Computed values

Q: What does RPBE give for BaSnO₃ [Pm3̄m, #221] (cubic perovskite phase, loaded in tension along [100] under uniaxial-stress conditions) (remark: past the first instability in r2SCAN)?
A: The true stress σ at a tensile strain of 22.5% is 14.8 GPa, the true stress σ at a tensile strain of 25% is 14.7 GPa and the true stress σ at a tensile strain of 27.5% is 14.4 GPa.

Q: What does DFT-PBEsol give for Si [P6₃/mmc, #194] (hexagonal-diamond structure, in tension along [10-10], other stresses relaxed)?
A: The true stress σ at a tensile strain of 1% is 1.64 GPa, the true stress σ at a tensile strain of 2.5% is 4.05 GPa, the true stress σ at a tensile strain of 5% is 7.83 GPa, the true stress σ at a tensile strain of 7.5% is 11.2 GPa, the true stress σ at a tensile strain of 10% is 14.1 GPa and the true stress σ at a tensile strain of 12.5% is 16.3 GPa.

Task: estimate the DFT-PBEsol result for GaP [P6₃mc, #186] (WZ, [0001] tension, other σ_ij = 0).
Answer: true stress σ at a tensile strain of 1% 1.73 GPa, true stress σ at a tensile strain of 2.5% 4.23 GPa, true stress σ at a tensile strain of 5% 8.00 GPa, true stress σ at a tensile strain of 7.5% 11.2 GPa, true stress σ at a tensile strain of 10% 13.7 GPa and true stress σ at a tensile strain of 12.5% 15.5 GPa

Task: estimate the optB88-vdW result for SnO [P4/nmm, #129] (litharge structure, in tension along [001], other stresses relaxed).
Answer: true stress σ at a tensile strain of 15% 1.60 GPa, true stress σ at a tensile strain of 17.5% 1.62 GPa, true stress σ at a tensile strain of 20% 1.61 GPa and true stress σ at a tensile strain of 22.5% 1.55 GPa

Q: What does DFT-PBEsol give for Si₂N₂O [Cmc2₁, #36] (sinoite structure, axes c < b < a, uniaxial tension along [100], other stresses relaxed) (remark: past the first instability in r2SCAN)?
A: The true stress σ at a tensile strain of 30% is 67.1 GPa and the true stress σ at a tensile strain of 31.2% is 67.9 GPa.

Q: What does RPBE give for Ag₃Sn [Pmmn, #59] (D0a, b < c < a, uniaxial tension along [001], other stresses relaxed)?
A: The true stress σ at a tensile strain of 1% is 0.51 GPa, the true stress σ at a tensile strain of 2.5% is 1.19 GPa, the true stress σ at a tensile strain of 5% is 2.06 GPa, the true stress σ at a tensile strain of 7.5% is 2.45 GPa, the true stress σ at a tensile strain of 10% is 2.99 GPa and the true stress σ at a tensile strain of 12.5% is 3.46 GPa.

Q: What does DFT-PBEsol give for Ni₂Al₃ [P3̄m1, #164] (D5₁₃ structure, uniaxial tension along [0001], all other stress components relaxed)?
A: The true stress σ at a tensile strain of 15% is 21.2 GPa, the true stress σ at a tensile strain of 17.5% is 22.3 GPa, the true stress σ at a tensile strain of 20% is 22.7 GPa, the true stress σ at a tensile strain of 22.5% is 22.7 GPa and the true stress σ at a tensile strain of 25% is 22.3 GPa.

Q: What does RPBE give for ordered Sc-for-W substitution (1 per 16 W sites) in W [Im3̄m, #229] (neutral W₁₅Sc supercell, space group Pm-3m, uniaxial tension along [100], transverse stresses relaxed)?
A: The true stress σ at a tensile strain of 15% is 26.8 GPa and the true stress σ at a tensile strain of 17.5% is 26.1 GPa.

Task: estimate the DFT-r2SCAN result for ZnO [P6₃mc, #186] (wurtzite phase, tensile loading along [0001] at a fixed pressure of −2 GPa, remaining stresses relaxed, stress and strain measured from the hydrostatically loaded crystal).
Answer: true stress σ at a tensile strain of 1% 1.48 GPa, true stress σ at a tensile strain of 2.5% 4.01 GPa, true stress σ at a tensile strain of 5% 8.34 GPa, true stress σ at a tensile strain of 7.5% 13.0 GPa, true stress σ at a tensile strain of 10% 17.7 GPa and true stress σ at a tensile strain of 12.5% 22.0 GPa

Task: estimate the DFT-PBEsol result for ordered Ag-for-Cu substitution (1 per 16 Cu sites) in Cu [Fm3̄m, #225] (charge-neutral Cu₁₅Ag supercell (Im-3m) under uniaxial tensile stress along [110]).
Answer: true stress σ at a tensile strain of 1% 1.39 GPa, true stress σ at a tensile strain of 2.5% 2.99 GPa, true stress σ at a tensile strain of 5% 4.63 GPa, true stress σ at a tensile strain of 6.2% 4.95 GPa, true stress σ at a tensile strain of 7.5% 5.05 GPa and true stress σ at a tensile strain of 8.8% 4.87 GPa

Q: What does RPBE give for Os [P6₃/mmc, #194] (under [21̄1̄0] uniaxial tensile stress)?
A: The true stress σ at a tensile strain of 1% is 5.87 GPa, the true stress σ at a tensile strain of 2.5% is 13.6 GPa, the true stress σ at a tensile strain of 5% is 23.7 GPa, the true stress σ at a tensile strain of 7.5% is 30.9 GPa, the true stress σ at a tensile strain of 10% is 35.1 GPa and the true stress σ at a tensile strain of 12.5% is 36.1 GPa.

Q: What does RPBE give for an ordered alloy with Ca on 1 of 16 Mo sites in Mo [Im-3m] (neutral Mo15Ca cell of symmetry Pm-3m, in tension along [100], other stresses relaxed)?
A: The true stress σ at a tensile strain of 1% is 3.01 GPa, the true stress σ at a tensile strain of 2.5% is 7.18 GPa, the true stress σ at a tensile strain of 5% is 13.1 GPa, the true stress σ at a tensile strain of 7.5% is 17.8 GPa, the true stress σ at a tensile strain of 10% is 21.1 GPa and the true stress σ at a tensile strain of 12.5% is 22.0 GPa.

Task: estimate the DFT-r2SCAN result for PtAl₂ [Fm3̄m, #225] (CaF2-type, uniaxial tensile stress along [111] superimposed on a fixed hydrostatic pressure of 8 GPa, other stresses relaxed, stress and strain measured from the pressurized state) (remark: past the first instability in r2SCAN).
Answer: true stress σ at a tensile strain of 10% 11.4 GPa, true stress σ at a tensile strain of 12.5% 13.1 GPa, true stress σ at a tensile strain of 15% 15.1 GPa, true stress σ at a tensile strain of 17.5% 16.9 GPa, true stress σ at a tensile strain of 18.8% 17.4 GPa and true stress σ at a tensile strain of 20% 17.8 GPa

Task: estimate the DFT-r2SCAN result for CrSi₂ [P6₂22, #180] (C40 structure, uniaxial tension along [21̄1̄0], all other stress components relaxed).
Answer: true stress σ at a tensile strain of 1% 4.03 GPa, true stress σ at a tensile strain of 2.5% 9.51 GPa, true stress σ at a tensile strain of 5% 17.3 GPa, true stress σ at a tensile strain of 7.5% 23.4 GPa, true stress σ at a tensile strain of 10% 28.1 GPa and true stress σ at a tensile strain of 12.5% 31.6 GPa

Task: estimate the DFT-PBEsol result for SiO₂ [P4₂/mnm, #136] (rutile-type, [100] uniaxial tension, all other stress components relaxed) (remark: past the first instability in r2SCAN).
Answer: true stress σ at a tensile strain of 12.5% 30.3 GPa, true stress σ at a tensile strain of 15% 33.0 GPa, true stress σ at a tensile strain of 17.5% 34.2 GPa, true stress σ at a tensile strain of 20% 34.9 GPa, true stress σ at a tensile strain of 22.5% 34.2 GPa and true stress σ at a tensile strain of 25% 33.6 GPa

Q: What does DFT-r2SCAN give for TaN [P-62m] (ε-phase structure, in tension along [2-1-10], other stresses relaxed)?
A: The true stress σ at a tensile strain of 1% is 4.57 GPa, the true stress σ at a tensile strain of 2.5% is 11.2 GPa, the true stress σ at a tensile strain of 5% is 21.6 GPa, the true stress σ at a tensile strain of 7.5% is 30.9 GPa, the true stress σ at a tensile strain of 10% is 39.3 GPa and the true stress σ at a tensile strain of 12.5% is 46.5 GPa.

Task: estimate the RPBE result for CuZn [Pm3̄m, #221] (under [100] uniaxial tensile stress) (remark: so low a stress is rough, and there may be a later peak).
Answer: true stress σ at a tensile strain of 3.8% 0.45 GPa, true stress σ at a tensile strain of 5% 0.36 GPa and true stress σ at a tensile strain of 7.5% 0.25 GPa

Q: What does DFT-r2SCAN give for CeO₂ [Fm3̄m, #225] (fluorite structure, uniaxial tension along [100], all other stress components relaxed) (remark: run without spin, though a magnetic state lies lower at the highest stress)?
A: The true stress σ at a tensile strain of 1% is 3.11 GPa, the true stress σ at a tensile strain of 2.5% is 7.65 GPa and the true stress σ at a tensile strain of 5% is 15.0 GPa.

Q: What does RPBE give for NbN [Fm-3m] (under a constant hydrostatic pressure of 8 GPa, in tension along [111], other stresses relaxed, stress and strain counted from the hydrostatic state) (remark: in r2SCAN the structure is unstable, or nearly so, even before it's strained)?
A: The true stress σ at a tensile strain of 1% is 1.80 GPa, the true stress σ at a tensile strain of 2.5% is 4.73 GPa, the true stress σ at a tensile strain of 5% is 10.1 GPa, the true stress σ at a tensile strain of 7.5% is 14.6 GPa, the true stress σ at a tensile strain of 10% is 18.2 GPa and the true stress σ at a tensile strain of 12.5% is 20.3 GPa.

Q: What does RPBE give for ordered O-for-N substitution (1 per 8 N sites) in AlN [P6₃mc, #186] (wurtzite, charge-neutral Al₈N₇O supercell, space group P1, uniaxial tension along [0001], other stresses relaxed) (remark: may be of another magnetic state; the cell distorts with no load, and only one orientation of that was followed; a metastable form, as the cell has a lower one with no load)?
A: The true stress σ at a tensile strain of 9.1% is 23.5 GPa.

Q: What does DFT-r2SCAN give for Ti₂N [P4₂/mnm, #136] (anti-rutile-type structure, in tension along [001], other stresses relaxed)?
A: The true stress σ at a tensile strain of 1% is 4.05 GPa, the true stress σ at a tensile strain of 2.5% is 9.66 GPa, the true stress σ at a tensile strain of 5% is 17.7 GPa, the true stress σ at a tensile strain of 7.5% is 24.1 GPa, the true stress σ at a tensile strain of 10% is 28.9 GPa and the true stress σ at a tensile strain of 12.5% is 32.7 GPa.

Task: estimate the DFT-PBEsol result for HfB₂ [P6/mmm, #191] (AlB₂-type, uniaxial tension along [0001], other stress components relaxed).
Answer: true stress σ at a tensile strain of 15% 45.1 GPa, true stress σ at a tensile strain of 17.5% 49.2 GPa, true stress σ at a tensile strain of 20% 52.6 GPa, true stress σ at a tensile strain of 22.5% 55.4 GPa, true stress σ at a tensile strain of 25% 57.7 GPa and true stress σ at a tensile strain of 27.5% 59.2 GPa

Q: What does RPBE give for Mo₅Si₃ [I4/mcm, #140] (W₅Si₃-type, uniaxial tension along [110], other stress components relaxed)?
A: The true stress σ at a tensile strain of 1% is 3.29 GPa, the true stress σ at a tensile strain of 2.5% is 7.75 GPa, the true stress σ at a tensile strain of 5% is 13.9 GPa, the true stress σ at a tensile strain of 7.5% is 18.4 GPa and the true stress σ at a tensile strain of 10% is 21.6 GPa.

Q: What does DFT-r2SCAN give for BaZrO₃ [Pm3̄m, #221] (cubic perovskite phase, loaded in tension along [100] under uniaxial-stress conditions)?
A: The true stress σ at a tensile strain of 1% is 2.68 GPa and the true stress σ at a tensile strain of 2.5% is 6.25 GPa.